pyrochlore Mn<sub>2</sub>Sc<sub>2</sub>O<sub>7</sub>
functional: r2SCAN+U
magnetic moment: 0.55 μ_B/atom

potassium tetrabromomercurate(II) (K<sub>2</sub>HgBr<sub>4</sub>) [P2<sub>1</sub>, no. 4]
functional: r2SCAN+rVV10
magnetic moment: 0.00 μ_B/atom

Mn<sub>3</sub>Sn<sub>2</sub>Sb [Cmcm, no. 63]
functional: r2SCAN
magnetic moment: 1.69 μ_B/atom

BaMn<sub>3</sub>O<sub>4</sub> [Ama2, no. 40]
functional: r2SCAN+U
magnetic moment: 0.00 μ_B/atom

LuTeF7 [Cmme]
functional: r2SCAN+D4
magnetic moment: 0.00 μ_B/atom

Mg<sub>2</sub>CrI<sub>6</sub> [C2/m, no. 12]
functional: r2SCAN+rVV10
magnetic moment: 0.00 μ_B/atom

SrCrF<sub>4</sub> [Cmc2<sub>1</sub>, no. 36]
functional: r2SCAN+rVV10
magnetic moment: 0.00 μ_B/atom

K<sub>4</sub>SnTe<sub>4</sub> [P-42<sub>1</sub>c, no. 114]
functional: PBE
magnetic moment: 0.00 μ_B/atom